r2SCAN predicts that a Ti_Hf center in HfPtSi in No. 62 (1/8 substitution) has a substitution energy E_sub of 0.34 eV.
rev-vdW-DF2 gives a S_N center (4-fold site) in AlBN2 in No. 8 (1/16 substitution) a substitution energy E_sub of 4.72 eV.
PBEsol predicts that a B_Si center (site 1 of 5) in ordered Ge0.1Si0.9 in No. 8 (1/27 substitution) (remark: doubtful) has a substitution energy E_sub of 0.59 eV.
PBEsol predicts that Co substituting for Al in α-AlF3 in R-3c (1 in 8) has a substitution energy E_sub of 7.96 eV.
PBE predicts that an As_S center (site 2 of 2) in Ca2HfS6Zr in No. 146 (1/18 substitution) has a substitution energy E_sub of 2.57 eV.
SevenNet-l3i5 (machine-learned potential) gives an Al_Ge center in GeHfN4Sn2 in No. 8 (1/4 substitution) a substitution energy E_sub of -2.60 eV.
MACE-MPA-0 (machine-learned potential) predicts that Pd substituting for Rh in CaRh2 in Fd-3m (1 in 16) has a substitution energy E_sub of -0.39 eV.
PET-OMat-S (machine-learned potential) gives a Hg_Al center in AlAs2Ga2P in No. 119 (1/5 substitution) a substitution energy E_sub of 1.74 eV.
PBEsol predicts that Ga substituting for Sn in SnSiO4 in P-421m (1 in 4) has a substitution energy E_sub of 0.63 eV.
LDA predicts that S substituting for Cl in ZrPCl in P3m1 (under +2.4% of biaxial strain in the (0001) plane, 1 in 9) (remark: doubtful: it includes the strain energy of another functional's geometry) has a substitution energy E_sub of 1.38 eV.
PBE+D3 gives a Si_As center (site 3 of 4) in ordered GaAs0.8Sb0.2 in No. 8 (1/12 substitution) (remark: doubtful: it includes the strain energy of another functional's geometry) a substitution energy E_sub of 1.14 eV.
r²SCAN+D3(BJ) predicts that Ta substituting for Nb in Hf5NbC6 in P-3m1 (1 in 4) has a substitution energy E_sub of -0.21 eV.